HSE06 on r2SCAN geometries predicts that an O atom (bonded to 2 In and 2 Ga; 2.64 Å from the defect) at an O vacancy holding one H (charge +1; as H on metal; the missing O was bonded to 3 Ga; nearest metals Ga at 1.9 Å, Ga at 2.3 Å, Ga at 2.7 Å, Ga at 2.9 Å and Ga at 2.9 Å) in In-Ga-O in the amorphous phase (In:Ga at. ratio 1:2) (remark: such values missed their lab check; a learned potential made the glass) has a ¹⁷O quadrupole coupling C_Q (eQV_zz/h) of -1.64 MHz.
RPBE//rev-vdW-DF2 predicts that the reaction SiH3N(CH3)2* → N(CH3)2* + SiH3* on Si-terminated CoSi2(111) precovered with 3.6 CO per nm² (1.12 nm² cell) (remark: a lower path may have been missed; the reactant is unbound in this method, so this means little) has an Ea from the adsorbed reactant of 0.78 eV.
ωB97M-V/C-PCM//B3LYP-D4 gives the aqueous cleavage of the Si-Si bond of SiF2-Si on an edge of a ten-atom cage cut from silicon and capped with H, as on a (100) face (a cluster model of silicon) by acid hydrolysis with H3O⁺ (3 further explicit waters, etchant at 1 mol/L, associative path) (remark: this method missed its lab check; no saddle was found, so a constrained structure stands in for it; probably too high, as the hydronium must stay beside the bond) a ΔG‡(TS1) vs. separated reactants (Si–O formation, 25 °C) of 87.6 kJ/mol and a G(TS3) − G(separated reactants), Si–Si breaks, 25 °C of 164.9 kJ/mol.
r2SCAN on r2SCAN+rVV10 geometries predicts that one He atom in silicon-rich hydrogenated amorphous silicon nitride (SiN:H) with 13% H (modelled as Si52N56H16) (at one cell's bottleneck, in a ring of 6 Si and 6 N atoms, centred 1.89 Å from the nearest atom of the undisturbed glass, closest contact He to N 2.14 Å) (remark: not checked against measurements; the glass is a bond-switching model) has an activation energy for permeation, from the gas phase to the top of the easiest path through the glass of 1.33 eV and a diffusion barrier (highest point on the lowest-barrier path through the glass, relative to the lowest-energy site) of 1.23 eV.
ωB97M-V//r2SCAN+rVV10 gives SiH2Cl2 on fluorinated anatase-phase TiO2(001) carrying 4.7 singly bonded terminal F per nm² (coverage 0.78 per nm², reacted: split into SiH2Cl (on O and Ti) and Cl (on Ti), 1 Si-Cl bond opened) (remark: not checked against measurements; the real surface's reconstruction is left out; other products may be lower) an energy of reactive adsorption from the gas phase, negative for exothermic adsorption of -0.86 eV.
r2SCAN+rVV10 gives the etch step (*O)SiF3 + HCl(g) → *OH + SiClF3(g) (HCl breaking the last Si-O back bond; once the site has reacted with 3 HF) on bare α-quartz SiO2(0001) reconstructed into surface Si–O–Si bridges (1.44 nm² cell) (remark: charges from the smooth valence density) a transition-state Bader charge q of the reacting silicon atom of 3.24 e, a transition-state Bader charge q of the reacting oxygen atom of -1.54 e, a transition-state Bader charge q of the reacting chlorine atom of -0.62 e and a transition-state Bader charge q of the reacting hydrogen atom of 0.58 e.
rev-vdW-DF2 gives the band of the bend of OH bonded to two Hf (the 3rd highest in wavenumber of 7 such; 2 modes per cell) at the reacting site before the step O-H* + O-Hf(OH)3* → (O)2Hf(OH)2* + H2O (earlier: HfCl4 binds at O-H and loses Cl as HCl, then H2O replaces the grafted group's Cl with OH, releasing HCl (three times)) on HfO2(-111) (monoclinic, hydroxylated, terminal OH 2.3/nm², bridging OH 2.3/nm²) (1.3 nm² cell) (remark: such values missed their lab check in r2SCAN+rVV10) a harmonic vibrational frequency (intensity-weighted average) of 817 cm⁻¹.
HSE06//r2SCAN+rVV10 gives the clean (2×2) adatom-reconstructed Si(111) surface, with rest atoms, after uptake of 10.4 Cl atoms/nm² (1.53 nm² cell) (remark: a rebuilt layer, which a real surface needn't reach; r2SCAN+rVV10 missed its lab check on level shifts) a VBM of the upper half of the slab vs. vacuum of -6.41 eV and an E_CBM − E_vac for the slab's top half of -4.79 eV.
RPBE//rev-vdW-DF2 gives the reaction C2H2* → 2 CH* on Al/Co-terminated CoAl(110) precovered with 4.4 CO per nm² (0.91 nm² cell) (remark: any barrier to entering the layer is left out) a transition-state level on the energy profile, with the gas-phase reactant as zero of -0.28 eV.
r2SCAN+rVV10 gives antipolar orthorhombic (Pbca) ZrO2 with Zn on 3.12% of the cation sites and compensating vacancies on 1.56% of the O sites (clamped to the polar phase's (001) plane at -2% biaxial strain, in its own lowest orientation, one quasi-random Zr31ZnO63 cell) an effective coordination number (ECN) of Zn of 5.7, a d_mean(Zn), bond length of 2.142 Å, an effective coordination number (ECN) of Zr of 6.7, a d_mean(Zr), bond length of 2.145 Å, an effective coordination number (ECN) of O of 3.4 and a d_mean(O), bond length of 2.143 Å.
r2SCAN on HSE06 geometries gives Ga replacing Hf paired with Sc replacing Hf in HfZrO4 (Pc, monoclinic) (polar orthorhombic phase, Hf and Zr in alternate (001) planes, charge -1, spin 1/2, about C1 symmetry, nucleus: Hf with 7 O at 2.03 to 2.26 Å, 3.75 Å from the atom with the most spin) (remark: this charge is never the stable one; the isotropic part lacks core polarization) a ¹⁷⁷Hf Fermi contact hyperfine interaction of -4.93 MHz and a ¹⁷⁷Hf anisotropic hyperfine parameter b (A∥ = a + 2b) of 0.10 MHz.
rev-vdW-DF2 gives the reaction Ti(CH3)2(Cp)* → Ti(CH3)(Cp)* + CH3* on Si/Ti-terminated Ti5Si3(0001) (remark: this method missed its lab check; the program warned about an electronic state; the barrier may be far too high, as the path may not begin at the reactant's lowest pose) an Ea from the adsorbed reactant of 0.41 eV.
HSE06 ΔSCF on r2SCAN+rVV10 geometries predicts that a C atom (in CO; bonded to O, and to Si and Ge of the surface) of reacted CO (inserted into a surface Ge-Si bond) on Si0.5Ge0.5(100) with Si–OH and Ge–H on every dimer, alternating sides along the dimer row (coverage 0.82 per nm²) (remark: one random arrangement of the alloy; other products may be lower; less sure, as electrons probably drifted into a level that the hole pulls down) has a C 1s binding energy (referenced to the vacuum level of the adsorbate-free surface, calibrated to one measured line) of 290.10 eV.
HSE06 ΔSCF on r2SCAN+rVV10 geometries predicts that a surface Ge atom (bonded to 3 Ge, and to Ga of the adsorbate; 0.2 Å below the adsorbate-free surface's top heavy atom) beside intact adsorbed GaMe3 on unpassivated germanium (100) in the p(2×2) tilted-dimer structure (coverage 0.78 per nm²) (remark: its lab check passed, but had no case like this; a 3p hole stands in for the 3d one; at best metastable, as a reacted form is lower) has a Ge 3d5/2 binding energy (referenced to the vacuum level of the adsorbate-free surface, calibrated to one measured line) of 33.40 eV and a Ge 3d5/2 CLS relative to the substrate component of -0.42 eV.
r2SCAN ΔSCF on r2SCAN+rVV10 geometries gives a C atom (in C3H3N2; bonded to H, C and N; one of 2 alike) of reacted imidazole (split into C3H3N2 (on Mo) and H (on Mo)) on p(2×1)-O/Mo(110) (0.5 ML, threefold hollow) (coverage 0.89 per nm²) (remark: not checked against measurements; other products may be lower) a core-level C 1s binding-energy shift (relative to C bonded to H, C and N in gaseous imidazole, a mean over 2 such atoms, after adding the adsorbate-free surface's work function) of -0.81 eV, an initial-state part of the C 1s shift (relative to C bonded to H, C and N in gaseous imidazole, a mean over 2 such atoms, after adding the adsorbate-free surface's work function) of 1.66 eV and a final-state (screening) part of the C 1s shift (relative to C bonded to H, C and N in gaseous imidazole, a mean over 2 such atoms, after adding the adsorbate-free surface's work function) of -2.47 eV.
PW6B95-D3(BJ)//ωB97X-D3(BJ) gives the reactant complex of the gas-phase insertion Ti(CH3)2Cp2 + SiH2 → Ti(SiH2CH3)(CH3)Cp2 (singlet) (remark: not checked against measurements) a ΔH(298 K) relative to separated reactants of -64.5 kJ/mol.
DD-PBE0 on HSE06 geometries predicts that Ge on Al's site next to Ti on Al's site in wurtzite AlN (P63mc) (charge -1, spin 1/2, about Cs symmetry, nucleus: Al with 4 N at 1.88 to 1.90 Å, 3.05 Å from the atom with the most spin, mean of 2 alike) (remark: the isotropic part lacks core polarization) has an a_iso(²⁷Al) of 10.9 MHz and an axial part b of the aluminum-27 hyperfine interaction (A∥ = A_iso + 2b) of -0.42 MHz.
B3LYP-D4/C-PCM gives the first transition state in the aqueous cleavage of the Si-C bond of SiH-CH2 at a corner of the cage Si4(CH2)6, whose other corners bear H (a cluster model of SiC) by OH⁻ (3 further explicit waters, etchant at 1 mol/L, direct path with no adduct; at this point: Si-O forms and Si-C breaks) a distance between the central Si and the leaving C of 2.772 Å, an imaginary frequency magnitude of 242 cm⁻¹, a length of the forming Si–O bond of 1.755 Å and an angle between the incoming and leaving groups at the reaction center of 171 °.
optB86b-vdW gives a bilayer of BiTeI (Te-Bi-I from the bottom) on BiTeI (I-Bi-Te from the bottom) in AcB CbA stacking (sites lettered from the bottom, anions in capitals) (remark: not checked against measurements) a valence band edge Ev relative to the vacuum above the top surface of -5.700 eV and a vacuum-aligned CBM (top-side vacuum reference) of -4.474 eV.
r2SCAN gives a B interstitial defect in orthorhombic Mo2C (Pbcn, orthorhombic) (most stable site, B next to 6 Mo and 2 C) (remark: rough, from a coarse k-mesh) an Ω_rel of 6.5 Å3.
r2SCAN predicts that a Zn atom (bonded to 4 O at 1.96 to 2.05 Å) in In-Zn-O in the amorphous phase (In:Zn at. ratio 1:5) (defect-free, quenched sample 5) (remark: such values missed their lab check; a learned potential made the glass) has a ⁶⁷Zn quadrupole coupling C_Q (eQV_zz/h) of -18.9 MHz and an EFG asymmetry parameter η of 0.24.
HSE06 predicts that Mn replacing Ga in GaAs (charge 0, spin 2, about C3v symmetry, nucleus: Ga with 4 As at 2.44 to 2.46 Å, 4.01 Å from the atom with the most spin, mean of 3 alike) (remark: the isotropic part lacks core polarization) has a ⁶⁹Ga A-tensor eigenvalue of least magnitude of 20.4 MHz, a middle principal value of A(⁶⁹Ga) by magnitude of 20.6 MHz and a largest-magnitude principal value of the ⁶⁹Ga hyperfine tensor of 22.4 MHz.
LC-ωPBE-D3(BJ)/SMD//B3LYP-D4 gives the aqueous reaction H2O + Ge(OH)(OGeOH) → Ge(OH)2 + Ge(OH)2 (undissociated molecules at 1 mol/L in pure water, no explicit solvent) (remark: checked against only a few measurements) a reaction free energy at 25 °C of -5.1 kJ/mol.
r2SCAN+rVV10 predicts that the reaction HF(g) → F(surface) + 1/2 H2(g) on initially bare HfN(100), after adsorbing 4.9 F per nm² (0.81 nm² cell) (remark: not checked against measurements; r2SCAN+rVV10's magnetism here may be an artefact) has a coverage-averaged reaction energy, 0 → this coverage of -2.68 eV.